DFT results

TiTa₂Nb₂Ni₁₄Te (P4̄m2) by DFT-r2SCAN -> formation energy per atom -0.32 eV atom⁻¹
(103) tetragonal thallium fluoride surface (P4/nmm) by DFT-r2SCAN -> surface energy per unit area 0.12 J/m2
Y₃Mg₂AlSi₂O₁₂ (I4₁/acd) by DFT-r2SCAN -> magnetization M 0.00 Bohr magnetons per atom
YHg₂Te₄ (R3̄m) by r2SCAN+rVV10 -> formation energy per atom -0.58 eV atom⁻¹